PBEsol predicts that the band of the O-H stretch of weakly hydrogen-bonded OH bonded to Al and Si (one mode per cell) at the reacting site before the step Al-O-H* + HfCl4 → Al-O-HfCl3* + HCl (earlier: AlMe3 monomer binds at O-H and loses Me as CH4, then H2O replaces the grafted group's Me with OH, releasing CH4 (twice)) on SiO2(101) (α-cristobalite, 4.9 single silanols/nm²) (1.6 nm² cell) (remark: not checked against measurements) has a per-cell infrared absorption intensity for light polarized normal to the surface of 0.0 km/mol.